free-standing (001) slab of monoclinic (P21/c) ZrO₂ with 6 cation layers, 2×1 lateral cell (54 Å²), no adsorbates, 1 substitutional La at Zr sites and 1 H_i, dopants in cation layer 1 from the surface by r2SCAN+rVV10 (remark: not checked against measurements; the k-mesh can miss a band edge) -> ionisation energy (face near the dopants) 7.03 eV, ionisation energy (far face) 8.09 eV, electron affinity (face near the dopants) 2.76 eV, electron affinity (far face) 3.82 eV, calculated band gap (counting any surface states) 4.27 eV
InGaZnO₄ with an amorphous structure, reaction In-O + HF → In-F + H-O of one molecule with one In-O bond, arithmetic mean across 3 typical bonds by r2SCAN+rVV10 (remark: this method missed its lab check on reaction energies; a learned potential made the glass; the search is unsure in glasses with a metal; at some sites the attacked bond doesn't fully break) -> reaction energy (from the free gas and the empty glass, negative if favourable) -0.19 eV
indium gallium oxide (amorphous, 1 In per 1 Ga), O atom (bonded to 2 In and 2 Ga at 1.94 to 2.25 Å), sample 8, generated by quenching, no defect introduced by HSE06 on r2SCAN geometries (remark: such values missed their lab check; a learned potential made the glass; the sign means little, as η is near 1) -> quadrupole coupling C_Q of ¹⁷O 2.63 MHz
vacuum-separated Hf₀.₅Zr₀.₅O₂ (111) slab containing 5 cation planes and constructed from the nonpolar orthorhombic structure (space group Pbcn), Miller indices referred to a 4.9 × 5.7 × 5.2 Å cell, alternating Hf and Zr planes, 2 O replaced by NH per 48 Å² cell on each surface by r2SCAN on r2SCAN+rVV10 geometries (remark: not checked against measurements; it may have no barrier to the lower form; sensitive to the arrangement of H; only metastable) -> magnitude of the difference between its faces' vacuum levels 0.13 eV
(101)-oriented α-cristobalite SiO₂ with a single-silanol surface concentration of 4.9 × 10¹⁴ cm⁻², V atom (in ClHO2V; bonded to 2 O and Cl, and to O of the surface) of the adsorbed product of the step O-VOCl2* + H2O → O-VOCl(OH)* + HCl (earlier: VOCl3 binds at O-H and loses Cl as HCl), adsorption density 0.61 nm⁻² by HSE06 ΔSCF on r2SCAN+rVV10 geometries (remark: its lab check passed, but had no case like this; its calibration, in a metal, may not carry over; the product may have lower forms; less sure, as electrons probably drifted into a level that the hole pulls down; less sure for a transition metal in a compound) -> core-level V 2p3/2 binding energy (from the vacuum level of the adsorbate-free surface, calibrated to one measured line) 523.66 eV
amorphous In-Zn oxide (In:Zn = 5:1), O atom (of a hydroxyl; neighbours In at 2.26 Å (which has 6 O), In at 2.32 Å (5 O), In at 2.41 Å (6 O); H at 0.990 Å; 0.99 Å from the defect) at interstitial H (charge +1; as a hydroxyl; nearest metals In at 2.6 Å, In at 2.7 Å, In at 2.9 Å, In at 3.0 Å and In at 3.2 Å), 1 eV broadening, energy scale calibrated to ZnO's measured peak by r2SCAN with a full core hole (remark: such values missed their lab check; a learned potential made the glass) -> onset of the O K-edge absorption (where the cross-section reaches 0.25 Mb) 532.88 eV, centroid of the O K-edge absorption (over 528 to 548 eV) 539.04 eV, peak energy of the O K-edge absorption (1st of 3 peaks) 534.7 eV, peak energy of the O K-edge absorption (2nd of 3 peaks) 536.6 eV, peak energy of the O K-edge absorption (3rd of 3 peaks) 539.2 eV
Br_S-doped HfS₂ (P-3m1) at 5.56% site fraction, 1.7×10²¹ Br/cm³, layered bulk, periodic dopants (q = 0), undoped r2SCAN+rVV10 cell, w/o SOC by HSE06 on r2SCAN+rVV10 geometries (remark: not checked against measurements; unreliable, as the coarse k-mesh may polarize the carriers falsely) -> spin splitting of the valence band edge (minority minus majority) 0.020 eV, spin splitting of the conduction band edge (minority minus majority) 0.179 eV
intergranular diffusion of Mg along the Σ5 (210)[001] symmetrical tilt boundary in fcc Al by RPBE (remark: the same calculation in r2SCAN missed its lab check) -> activation energy including any defect formation (along [001]) 0.96 eV, activation energy including any defect formation (along [1-20]) 1.12 eV, activation energy in the easiest direction minus the bulk's -0.22 eV, activation energy in the easiest direction minus the bulk's, plus the segregation energy -0.56 eV
h-boron nitride, defect pair of an Al substitutional on B and an O substitutional on N, at the measured lattice, charge 0, spin 1/2, about Cs symmetry, nucleus: O with 2 B at 1.43 Å and 1 Al at 1.88 Å, part of the defect, 3.26 Å from the atom with the most spin by PBEsol on HSE06 geometries -> isotropic ¹⁷O hyperfine coupling a -56.5 MHz, axial ¹⁷O hyperfine coupling b (A∥ = a + 2b) -6.06 MHz, quadrupole coupling eQVzz/h of ¹⁷O -4.99 MHz, net spin on the atom (in its Voronoi cell) 0.053 electrons
substitutional N on an O site near the amorphous HfO₂/amorphous InGa₃Zn₂O₈ interface, at a depth of 0.1 Å in amorphous InGa₃Zn₂O₈ from interface 1, with 2 Hf and 1 In nearest neighbors by HSE06 (remark: one site in one model; includes a wider rearrangement of the stack; not converged with the cell's size; its depth differs with its charge; this method missed its lab check) -> effective correlation energy U (charge +2) 0.43 eV, effective correlation energy U (charge +1) -0.07 eV, effective correlation energy U (charge 0) -1.12 eV
Hf(CH3)(NH3)Cp2 adsorbed on Hf/N-terminated HfN(100) by r2SCAN+rVV10//rev-vdW-DF2 (remark: the same calculation in rev-vdW-DF2 missed its lab check) -> formation energy (against Hf(s), CH4(g), NH3(g) and H2(g)) 10.22 eV
isolated Cr atom adsorbed at the B-type ledge of Hf(0001) (triangular microfacet geometry) by transition-state theory on RPBE with PBEsol's prefactor (remark: the same calculation in r2SCAN+rVV10 missed its lab check on barriers; the search for paths was incomplete; a saddle lies slightly off the traced path) -> rate per path of hopping along the step's foot (25 °C) 7.7e+08 s⁻¹, rate per path of hopping along the step's foot (100 °C) 3.9e+09 s⁻¹, rate per path of hopping along the step's foot (250 °C) 2.4e+10 s⁻¹, rate per path of hopping along the step's foot (400 °C) 6.7e+10 s⁻¹